Calculated properties

| crystal | symmetry | method | result |
|---|---|---|---|
| Sc2(SeO3)2(SeO4) | P21/c | HSE | computed minimum direct band gap 5.72 eV; computed Eg (with SOC) 5.67 eV |
| Rb2Si4O9 | P63/m | HSE | computed minimum direct band gap 7.03 eV; computed Eg (with SOC) 6.66 eV |
| K5PdO2I | P4/mmm | r2SCAN+rVV10 | computed minimum direct band gap 0.76 eV; computed Eg (with SOC) 0.61 eV |
| SrCaMgSbAs | Cmc21 | HSE | computed minimum direct band gap 1.64 eV; computed Eg (with SOC) 1.43 eV; computed smallest same-k valence-to-conduction gap with SOC 1.53 eV |
| CeSI | Pbca, No. 61 | HSE | computed minimum direct band gap 2.78 eV |
| YBiO4 | I41/a, No. 88 | HSE | computed minimum direct band gap 2.54 eV; computed Eg (with SOC) 2.52 eV; computed smallest same-k valence-to-conduction gap with SOC 2.56 eV |
| AgAuCl2 | C2/m, No. 12 | HSE | computed minimum direct band gap 3.70 eV; computed Eg (with SOC) 3.29 eV; computed smallest same-k valence-to-conduction gap with SOC 3.66 eV |
| C6H8KN5O2 | C2/c, No. 15 | r2SCAN+rVV10 | computed minimum direct band gap 3.99 eV |
| K3Ag3Ta2Se8 | C2/c, No. 15 | HSE | computed minimum direct band gap 2.68 eV; computed Eg (with SOC) 2.65 eV; computed smallest same-k valence-to-conduction gap with SOC 2.65 eV |
| K2MnHf3S8 | R3m, No. 160 | HSE | computed minimum direct band gap 1.85 eV; computed Eg (with SOC) 1.81 eV |
| C32H30CoN2O10 | P-1, No. 2 | HSE | computed minimum direct band gap 4.06 eV |
| Sc2PoS2 | Immm | HSE | computed minimum direct band gap 1.60 eV; computed Eg (with SOC) 0.71 eV; computed smallest same-k valence-to-conduction gap with SOC 1.29 eV |
| Rb3NaBr4 | Cmmm, No. 65 | HSE | computed minimum direct band gap 5.32 eV; computed Eg (with SOC) 5.15 eV; computed smallest same-k valence-to-conduction gap with SOC 5.15 eV |
| Cu10Mn2Sb4S13 | I-42m, No. 121 | HSE | computed minimum direct band gap 1.83 eV; computed Eg (with SOC) 1.57 eV |
| Cs2MnTaS4 | Fddd, No. 70 | HSE | computed minimum direct band gap 0.92 eV |
| C12H8N2O4S3 | P21212, No. 18 | HSE | computed minimum direct band gap 3.01 eV; computed Eg (with SOC) 3.00 eV |